{"formula": "ZrGaGe", "sg": "Cmcm", "xc": "r2SCAN", "states at the Fermi level per eV per atom of its element (Zr 4d)": 0.74, "states at the Fermi level per eV per atom of its element (Ga 4s)": 0.026, "states at the Fermi level per eV per atom of its element (Ga 4p)": 0.29, "states at the Fermi level per eV per atom of its element (Ge 4s)": 0.024, "states at the Fermi level per eV per atom of its element (Ge 4p)": 0.083}
{"formula": "Mg₆PtIn₂ intermetallic", "sg": "#189", "xc": "r2SCAN", "resistivity times mean free path along worst axis [×10⁻¹⁶ Ω m²]": 15.0}
{"formula": "CsGeVCl6", "sg": "P312", "xc": "r2SCAN+U+rVV10", "electron density of states mass [m_e]": 6.7, "effective density of conduction states at 300 K [per cm³]": 4.3e+20, "distance to the next conduction band of its spin [eV]": 1.60, "distance to the conduction bottom of the other spin [eV]": 1.42, "hole mass [m_e]": 3.4, "hole density of states mass [m_e]": 4.7}
{"formula": "Sc₂CoPtC (scandium cobalt platinum carbide)", "sg": "#123", "xc": "r2SCAN", "bulk modulus [GPa]": 148}
{"formula": "Ti₃NbIr₂ intermetallic", "sg": "#65", "xc": "r2SCAN", "width of hyperbolic range [eV]": 0.00, "mean interband ε2 from 800 to 2500 nm": 42}
{"formula": "Pd₈AuAs₂ (palladium gold arsenide)", "sg": "#12", "xc": "r2SCAN", "calculated band gap [eV]": 0.00}
{"formula": "SrMg8Rh4", "sg": "I4/mmm", "xc": "r2SCAN", "permittivity at 633 nm (ε1)": -5.1, "permittivity at 633 nm (ε2)": 13}
{"formula": "Sr₅Zn₆ intermetallic", "sg": "#65", "xc": "r2SCAN", "colour CIELAB (L*)": 85, "colour CIELAB (a*)": -2, "colour CIELAB (b*)": 9, "colour CIELAB (C*)": 10}